Calculated properties

GdBiFe2O6 [R3], (0001) surface / r²SCAN (remark: may be polar) / surface energy σ 0.97 J m⁻²
Ga2TaNb3O12 [No. 65] / HSE06 / calculated bandgap 1.30 eV